Simulation summary

At the r2SCAN meta-GGA level, monoclinic Ti2Sn8O5 (titanium tin oxide) (space group #4) shows a compression modulus of 52 GPa.
According to r2SCAN meta-GGA, RuPo2 (space group Pa-3) has a compression modulus of 100 GPa.
At the r2SCAN meta-GGA level, hexagonal TiV2AlC2 (titanium vanadium aluminum carbide) (space group #194) shows a compression modulus of 200 GPa.
At the r2SCAN meta-GGA level, Ti2Ta3C4O (space group R-3m) shows a compression modulus of 286 GPa.
At the r²SCAN+rVV10 level, rhombohedral InAs (indium arsenide) (space group #160) shows a compression modulus of 60 GPa. Experimentally, InAs (cubic, F-43m) has a bulk modulus of 58 GPa.
At the r2SCAN meta-GGA level, rhombohedral B7O3N5 (space group #160) shows a compression modulus of 333 GPa.
According to r²SCAN+rVV10, monoclinic Be2ClF7 (space group #9) has a compression modulus of 17 GPa.
At the r²SCAN+rVV10 level, hexagonal GaInPtCa2As3 (space group #187) shows a compression modulus of 68 GPa.
At the r²SCAN+D4 level, trigonal WSeS (space group #164) shows a compression modulus of 51 GPa.
At the r2SCAN meta-GGA level, monoclinic Na2IrTaO6 (sodium iridium tantalum oxide) (space group #14) shows a compression modulus of 147 GPa.
At the r2SCAN meta-GGA level, tetragonal Al2BeCSe2 (space group #119) shows a compression modulus of 100 GPa.
At the r²SCAN+rVV10 level, orthorhombic ScIrTe (scandium iridium telluride) (space group #62) shows a compression modulus of 124 GPa.
At the r2SCAN meta-GGA level, tetragonal Cu-Al compound CuAl4 (space group #129) shows a compression modulus of 100 GPa.
According to r²SCAN+rVV10, orthorhombic Ba2AuAs (barium gold arsenide) (space group #63) has a compression modulus of 31 GPa.
According to r2SCAN meta-GGA, Cu5Si (space group P-62m) has a compression modulus of 167 GPa.
At the r²SCAN+U level, monoclinic Bi2Ti2O7 (bismuth titanium oxide) (space group #4) shows a compression modulus of 92 GPa.
According to r2SCAN meta-GGA, orthorhombic Ta-Ni-Ga compound TaNiGa (space group #63) has a compression modulus of 209 GPa.
At the r2SCAN meta-GGA level, Mo4Ga3Al17 (space group R32) shows a compression modulus of 131 GPa.
According to r²SCAN+rVV10, half-Heusler OsHfTe has a compression modulus of 172 GPa.
At the r2SCAN meta-GGA level, monoclinic Ge4SiO4TeSe5 (space group #5) shows a compression modulus of 13 GPa.
According to r2SCAN meta-GGA, cubic TaCoSb (tantalum cobalt antimonide) (space group #216) has a compression modulus of 180 GPa.
At the r2SCAN meta-GGA level, rhombohedral MnNi4Al2Si (manganese nickel aluminum silicide) (space group #166) shows a compression modulus of 176 GPa.
At the r²SCAN+rVV10 level, PbLaInTe3 (space group Imm2) shows a compression modulus of 37 GPa.
According to r2SCAN meta-GGA, orthorhombic Li2PtO3 (lithium platinum oxide) (space group #70) has a compression modulus of 116 GPa.